DFT results

Q: What does HSE06 give for KAsF6 (space group R-3)?
A: The calculated bandgap energy is 8.15 eV.

Q: What does the RPA on formation and cohesion (on r2SCAN's orbitals) give for NaBeAsO4 (space group I-4)?
A: The RPA atomization energy per atom is 4.60 eV per atom and the ΔEf^RPA is -2.19 eV per atom.

Q: What does HSE06 give for Sc4Al2O9 (space group P21/c)?
A: The calculated minimum direct band gap is 6.25 eV.

Q: What does r²SCAN give for Rb2ZnH4 (space group Pnma)?
A: The calculated bandgap energy is 4.58 eV.

Task: estimate the r²SCAN result for Y2Co3P4 (space group Cmce).
Answer: V/N 14.6 A^3/atom

Q: What does r2SCAN+rVV10 give for Bi2Sn2Te5 (space group P-3m1)?
A: The ΔHf is -0.28 eV per atom.

Q: What does the relaxation of a second structure type (r2SCAN) give for half-Heusler TiNiSn (space group F-43m)?
A: The Eg (DFT, ZrBeSi-type) is 0.00 eV.

Task: estimate the r²SCAN result for a (20-1) slab of Al4TiO8 (space group C2/m).
Answer: E_surf 1.05 J m⁻²